Simulation summary

Task: estimate the PBEsol ΔSCF on r²SCAN+rVV10 geometries result for an N atom (in C5H9N2, which has no bond to the surface; bonded to 3 C; one of 2 alike) of reacted 1,3-dimethylimidazol-2-ylidene (turned into C5H9N2 (with H from the slab, with no bond to the surface)) on hydroxylated α-cristobalite SiO$_{2}$(101) (single silanols, 4.9 OH/nm²) (adsorbed at a surface density of 0.61 × 10¹⁴ per cm²) (remark: its lab check passed, but had no case like this; other products may be lower).
Answer: N 1s core-level binding energy (CLBE, from the surface's pre-adsorption vacuum level, aligned to one measured peak) 407.72 eV

Q: What does HSE06 ΔSCF on r²SCAN+rVV10 geometries give for a surface N atom (bonded to 2 Si, and to Al of the adsorbate; 0.4 Å below the adsorbate-free surface's top heavy atom; one of 3 alike) beside reacted AlMe3 (split into Al (on N) and 3 × CH3 (on Si)) on bare (0001)-oriented β-Si$_{3}$N$_{4}$ surface (adsorbed at a surface density of 0.67 × 10¹⁴ per cm²) (remark: its lab check passed, but had no case like this; the surface is metastable, as it has a lower form; other products may be lower)?
A: The N 1s core-level binding energy (CLBE, from the surface's pre-adsorption vacuum level, aligned to one measured peak) is 402.57 eV and the XPS chemical shift of N 1s from the substrate component is -0.09 eV.

Task: estimate the r²SCAN ΔSCF on r²SCAN+rVV10 geometries result for an N atom (in C3H3N2; bonded to H and 2 C) of reacted imidazole (split into C3H3N2 (on Mo) and H (on Mo)) on Mo(110)-(2×1) with 0.5 ML of O in threefold hollow sites (adsorbed at a surface density of 0.89 × 10¹⁴ per cm²) (remark: its lab check passed, but had no case like this; other products may be lower).
Answer: binding energy E$_{b}$ of the nitrogen 1s level with respect to the Fermi energy after calibration to one experimental line 400.15 eV

Task: estimate the r²SCAN ΔSCF on r²SCAN+rVV10 geometries result for an N atom (bonded to 2 C and Ti, and to Zn of the surface) of intact adsorbed Ti(NMe2)4 on pristine surface of amorphous InGaZnO$_{4}$ (adsorbed at a surface density of 0.86 × 10¹⁴ per cm²) (remark: its lab check passed, but had no case like this; one small patch, and a learned potential made the glass; at best metastable, as a reacted form is lower).
Answer: N 1s core-level binding energy (CLBE, from the surface's pre-adsorption vacuum level, aligned to one measured peak) 404.26 eV